{"formula": "amorphous 1:1:4 indium-gallium-zinc oxide", "case": "Zn atom (bonded to 4 O; 3.63 Å from the defect) at an O vacancy holding one H (charge -1; as H on metal; the missing O was bonded to 4 Zn; nearest metals Zn at 1.1 Å, Zn at 1.6 Å, Zn at 2.2 Å, Zn at 3.2 Å and Zn at 3.3 Å)", "xc": "DFT (r2SCAN)", "remark": "not checked against measurements; a learned potential made the glass; metals trap two of the electrons, and in HSE06 such forms are almost never as stable as charge +1; includes a lasting rearrangement of the glass; without the cell's charged background, about 0.2 eV higher per unit of positive charge; with the core hole its sign may differ", "Zn 1s XPS binding energy shift (initial-state approximation) referenced to the mean of all Zn sites in the defect-free film [eV]": -0.25, "Zn 1s BE shift (initial state only, same atom, defective minus pristine) [eV]": -0.13}